hexagonal La2O3 (space group P-3m1, #164), O vacancy adjacent to F at the O position, charge -3, spin 1, on the O site with 6 La at a mean 2.73 Å and the O site with 4 La at a mean 2.39 Å, about C1 symmetry, nucleus: La with 5 O at 2.35 to 3.01 Å and 1 F at 2.91 Å, with the most spin | DFT-HSE06 (remark: hardly checked against measurements for such a metal; the ground state is unsure; the orbital term is left out, and may be large; the isotropic part lacks core polarization) | principal ¹³⁹La hyperfine coupling of smallest magnitude 52.5 MHz | intermediate-magnitude principal value of the HFC tensor A(¹³⁹La) 61.5 MHz | principal ¹³⁹La hyperfine coupling of largest magnitude 66.7 MHz